DFT results

Hg2SeS in P3m1 / r2SCAN+rVV10 / shear modulus: 12.3 GPa / Young's modulus: 34.4 GPa / Poisson ratio: 0.40 / density: 7.79 g/cm³ / hydrostatic bulk modulus: 56.5 GPa / universal anisotropy index: 0.48
Mg3Ag4In in R-3m / r2SCAN / shear modulus: 30.0 GPa / Young's modulus: 79.4 GPa / Poisson ratio: 0.32 / density: 6.99 g/cm³ / hydrostatic bulk modulus: 75.2 GPa / universal anisotropy index: 4.0
Cr3Pd7 in C2/m / r2SCAN / shear modulus: 61.4 GPa / Young's modulus: 163 GPa / Poisson ratio: 0.33 / density: 10.1 g/cm³ / hydrostatic bulk modulus: 162 GPa / universal anisotropy index: 0.88
FePd7 in I4/mmm / r2SCAN / shear modulus: 65.9 GPa / Young's modulus: 177 GPa / Poisson ratio: 0.34 / density: 11.3 g/cm³ / hydrostatic bulk modulus: 185 GPa / universal anisotropy index: 0.79
La10S19 in P42/n / r2SCAN / shear modulus: 39.9 GPa / Young's modulus: 102 GPa / Poisson ratio: 0.28 / density: 4.82 g/cm³ / hydrostatic bulk modulus: 75.4 GPa / universal anisotropy index: 0.06
Ta6CrRh in I4/mmm / r2SCAN / shear modulus: 84.3 GPa / Young's modulus: 225 GPa / Poisson ratio: 0.33 / density: 15.5 g/cm³ / hydrostatic bulk modulus: 223 GPa / universal anisotropy index: 0.03
CuInZrTe3 in Cmcm / r2SCAN+rVV10 / shear modulus: 20.0 GPa / Young's modulus: 50.7 GPa / Poisson ratio: 0.27 / density: 6.70 g/cm³ / hydrostatic bulk modulus: 35.4 GPa / universal anisotropy index: 2.9
CoRhIr2 in I-4m2 / r2SCAN / shear modulus: 167 GPa / Young's modulus: 422 GPa / Poisson ratio: 0.26 / density: 16.9 g/cm³ / hydrostatic bulk modulus: 297 GPa / universal anisotropy index: 0.42